Computed values

When the (107) surface plane of Ba3Au4Al4 [Immm] is calculated with r2SCAN, the work function φ is 3.10 eV.
When the (211) surface plane of ReRu3Si4 [Im-3m] is calculated with r2SCAN, the work function φ is 4.69 eV.
When the (310) surface of Nb5C4N [I4/m] is calculated with r2SCAN, the work function φ is 3.49 eV.
When the (11-20) surface plane of YbCo2Al9 [P6/mmm] (no spin) is calculated with r2SCAN, the work function φ is 4.11 eV.
When the (150) surface plane of ScMo2C2H [Immm] is calculated with PBEsol, the work function φ is 3.39 eV.
We ran r2SCAN on the (101) surface plane of D022 TaAl3 and found that its work function φ is 4.39 eV. Experiment gives TaAl3 (phase not stated) a work function of 3 eV (1500 K, approximate).
We ran r²SCAN+rVV10 on the (100) surface plane of ScMgAl2 [I4/mmm] and found that its work function φ is 3.83 eV.
When the (0001) surface plane of MgZrIrGa [P-3] is calculated with r2SCAN, the work function φ is 3.41 eV.
We ran r²SCAN+D4 on the (0001) surface plane of Hf2CCl2 [P-3m1] and found that its work function φ is 3.83 eV.
When the (211) surface plane of Hf2N [P42/mnm] is calculated with r2SCAN, the work function φ is 3.37 eV.
We ran r²SCAN+rVV10 on the (001) surface plane of ZrTe3 [P21/m] and found that its work function φ is 5.01 eV.
We ran PBEsol on the (11-20) surface plane of La5CuBi3 [P63/mcm] and found that its work function φ is 3.43 eV.
We ran r2SCAN on the (105) surface plane of Ta2VRe2 [I4/mmm] and found that its work function φ is 4.82 eV.
When the (010) surface plane of Hf2TaPt6 [Cmcm] is calculated with r2SCAN, the work function φ is 4.55 eV.
When the (151) surface plane of PtZn4 [Cmcm] is calculated with r2SCAN, the work function φ is 4.71 eV.
When the (113) surface plane of TaW2B [Cmcm] is calculated with r2SCAN, the work function φ is 4.44 eV.